DFT results

amorphous SiO2 surface with an OH density of 4.1 nm⁻², reaction [C2H3O2]* + Zr(NMe2)4 → NMe2* + [C2H3O2]Zr(NMe2)3 (Zr(NMe2)4 = tetrakis(dimethylamido)zirconium) at a full inhibitor layer of acetic acid (bound by AcOH + OH* → C2H3O2* + H2O; 3.4 per nm²), less one molecule per cell,, supercell area of 1.45 nm² by rev-vdW-DF2//r2SCAN+rVV10 (remark: not checked against measurements; an unconfirmed saddle; one patch of a glass that a learned potential made; the slab has a lower form) -> ΔE_TS (vs. separated reactants) -0.49 eV, surface reaction barrier starting from the adsorbed state 0.31 eV
β-Si3N4(0001) with 6.0 OH and 6.0 NH per nm², reaction O-[C3H9Si]* + HfCl4 → O-HfCl3* + [C3H9Si]Cl at a full inhibitor layer of (dimethylamino)trimethylsilane (bound by SiMe3(NMe2) + H* → SiC3H9* + C2H7N; 2.0 per nm²), 1.50 nm² cell by r2SCAN+rVV10 (remark: not checked against measurements; the slab has a lower form) -> ΔE_TS (vs. separated reactants) 1.50 eV, surface reaction barrier starting from the adsorbed state 1.85 eV, ΔE_r for forming the adsorbed products from the non-interacting reactants 0.45 eV, E(separated products) − E(separated reactants) 0.64 eV
Ru (0001), bare, reaction [C5H7O2]* + RuCpEt(CO)2 → [C5H7O2]Ru(C5H5)Et(CO)* + CO (RuCpEt(CO)2 = dicarbonyl(cyclopentadienyl)(ethyl)ruthenium) at a full inhibitor layer of acetylacetone (enol) (bound by Hacac → C5H7O2* + ½ H2; 2.5 per nm²), less one molecule per cell,, supercell area of 1.57 nm² by rev-vdW-DF2//r2SCAN+rVV10 (remark: not checked against measurements; from a constrained structure, not a true saddle) -> ΔE_TS (vs. separated reactants) 0.56 eV, surface reaction barrier starting from the adsorbed state 1.31 eV
amorphous HfO2 surface with an OH density of 6.7 nm⁻², reaction O-H* + Hf(NEtMe)4 → O-Hf(NEtMe)3* + HNEtMe (Hf(NEtMe)4 = tetrakis(ethylmethylamido)hafnium) at a full inhibitor layer of bis(dimethylamino)dimethylsilane (bound by SiMe2(NMe2)2 + H* → SiC4H12N* + C2H7N; 1.7 per nm²), supercell area of 1.19 nm² by HSE06-D3(BJ)//r2SCAN+rVV10 (remark: not checked against measurements; a surface atom is drawn up, over an unknown barrier; an unconfirmed saddle; one patch of a glass that a learned potential made) -> ΔE_TS (vs. separated reactants) 0.68 eV, surface reaction barrier starting from the adsorbed state 1.82 eV, ΔE_TS, inhibited minus uninhibited surface, each at its best site 2.87 eV
amorphous Al2O3 surface with an OH density of 7.2 nm⁻², reaction PH3 → PH2* + H*, supercell area of 1.11 nm² by HSE06-D3(BJ)//r2SCAN+rVV10 (remark: r2SCAN+rVV10 missed its lab check on barriers; one patch of a glass that a learned potential made; the slab has a lower form) -> ΔE_TS (vs. separated reactants) 1.85 eV
bare (100) face of TiN, reaction MoO2Cl2 → MoO2Cl* + Cl* at a full inhibitor layer of pyridine (bound by pyridine → C5H4N* + ½ H2; 4.5 per nm²), less one molecule per cell,, supercell area of 1.78 nm² by rev-vdW-DF2//r2SCAN+rVV10 (remark: not checked against measurements; from a constrained structure, not a true saddle) -> ΔE_TS (vs. separated reactants) -1.18 eV, ΔE_TS, inhibited minus uninhibited surface, each at its best site 2.07 eV
W (110), bare, reaction HfCp2Cl2 → Hf(C5H5)2Cl* + Cl* (HfCp2Cl2 = dichlorobis(cyclopentadienyl)hafnium) at a full inhibitor layer of bis(dimethylamino)dimethylsilane (bound by SiMe2(NMe2)2 → SiC4H12N* + C2H6N*; 1.3 per nm²), supercell area of 1.48 nm² by r2SCAN+rVV10 (remark: not checked against measurements; its electronic state is in doubt; the inhibitors move aside, over an unknown barrier) -> ΔE_TS (vs. separated reactants) 0.98 eV, surface reaction barrier starting from the adsorbed state 1.43 eV
amorphous TiO2 surface with an OH density of 4.1 nm⁻², reaction O-H* + Ru(EtCp)2 → O-Ru(EtCp)* + EtCpH (Ru(EtCp)2 = bis(ethylcyclopentadienyl)ruthenium) at a full inhibitor layer of butylphosphonic acid (bound by BuPO3H2 + OH* → PC4H10O3* + H2O; 3.4 per nm²), supercell area of 1.46 nm² by HSE06-D3(BJ)//r2SCAN+rVV10 (remark: not checked against measurements; from a constrained structure, not a true saddle; its electronic state is in doubt; one patch of a glass that a learned potential made) -> ΔE_TS (vs. separated reactants) 7.89 eV, surface reaction barrier starting from the adsorbed state 8.80 eV, ΔE_TS, inhibited minus uninhibited surface, each at its best site 7.55 eV
Mo (110), bare, reaction Ru(EtCp)2 → C14H17Ru* + H* (by C-H scission; Ru(EtCp)2 = bis(ethylcyclopentadienyl)ruthenium) at a full inhibitor layer of ethanol (bound by EtOH → C2H5O* + ½ H2; 5.9 per nm²), less one molecule per cell,, supercell area of 1.54 nm² by optB88-vdW//r2SCAN+rVV10 (remark: not checked against measurements; the reference layer relaxed to a lower form) -> ΔE_TS (vs. separated reactants) 0.47 eV, surface reaction barrier starting from the adsorbed state 1.28 eV, ΔE_TS, inhibited minus uninhibited surface, each at its best site 2.96 eV, ΔE_r for forming the adsorbed products from the non-interacting reactants -0.70 eV
hydrogenated a-SiC containing 42 atom % H (Si40C44H60 supercell), reaction Si-C + H2O → Si-OH + H-C of one molecule with one Si-C bond, at one 1.91 Å bond picked for a low product, with the attacked Si bonded to 1 H and 3 C, and the leaving C to 1 H and 3 Si at angles of 101°, 103° and 131° to the bond by r2SCAN on r2SCAN+rVV10 geometries (remark: barely checked against measurements; the glass is a bond-switching model; probably about 0.2 eV too low, to judge by coupled cluster on molecules) -> barrier height ΔE‡ relative to the infinitely separated molecule and glass 1.43 eV, E_TS − E(lowest state of the molecule beside the bond) 1.43 eV
hydroxylated m-ZrO2(-111) with 4.5 bridging OH/nm², reaction Ru(tmm)(CO)3 → Ru(tmm)(CO)2* + CO (Ru(tmm)(CO)3 = tricarbonyl(trimethylenemethane)ruthenium) at a full inhibitor layer of aniline (bound by aniline + OH* → C6H6N* + H2O; 2.3 per nm²), less one molecule per cell,, supercell area of 1.33 nm² by rev-vdW-DF2//r2SCAN+rVV10 (remark: not checked against measurements; an unconfirmed saddle) -> ΔE_TS (vs. separated reactants) 1.06 eV, surface reaction barrier starting from the adsorbed state 1.86 eV, ΔE_TS, inhibited minus uninhibited surface, each at its best site 0.14 eV
a-TiSi2O6, reaction Ti-O + H2O → Ti-OH + H-O of one molecule with one Ti-O bond, for cleavage of one typical Ti–O bond of length 1.81 Å, Ti center bound to 4 O, departing O bound to 1 Si and 1 Ti, Ti–O–Si angle 155° by rev-vdW-DF2 on r2SCAN+rVV10 geometries (remark: barely checked against measurements; a learned potential made the glass; probably about 0.2 eV too low, to judge by coupled cluster on molecules; the search is unsure in glasses with a metal; the attacked bond doesn't fully break) -> barrier height ΔE‡ relative to the infinitely separated molecule and glass 0.38 eV